First-principles data

formula; symmetry; case; measured; functional; remark; result
Hf2 Ni2 Si6 W1 Zr1; No. 8; -; -; SevenNet-0 (machine-learned potential); -; average volume per atom 15.9 Å3/atom
rock salt LaBi; -; -; -; PBEsol; -; DOS within ~0.4 eV of EF 0.224 states/eV per atom
C1 Fe2 La1 Si2 Y1; No. 8; uniaxially strained by +2.4% along [010]; -; SevenNet-0 (machine-learned potential); -; average volume per atom 16.6 Å3/atom
Cr1 F2 Sn2 Te2; No. 115; +4.5% equibiaxial strain in (001), other strain components zero; -; PBEsol; not the ground state; "DOS within ~0.4 eV of EF 0.589 states/eV per atom; maximum spin magnetic moment on a single atom 3.529 Bohr magnetons; strain energy 30.09 meV per atom; mean in-plane stress σ∥ (positive = tensile) 4.311 GPa"
H6 Na1 O6 P1; No. 19; at a pressure of 2.5 GPa; -; r²SCAN; -; calculated energy gap 6.34 eV
SnZrO3 (tin zirconium oxide); No. 38; +1% equibiaxial strain in (010); -; PET-OMat-S (machine-learned potential); -; average volume per atom 15.1 Å3/atom
Ag2B; P63/mmc; -; -; SCAN; doubtful: it includes the strain energy of another functional's geometry; formation energy per atom 0.76 eV/atom
chalcopyrite ZnSiAs2; I-42d; -3.6% biaxial strain in the (110) plane; unstrained ZnSiAs2 (chalcopyrite, I-42d): smallest direct gap 2.13 eV (300 K, A transition, pseudodirect material); evGW0@r2SCAN; -; calculated direct gap Eg,dir 1.244 eV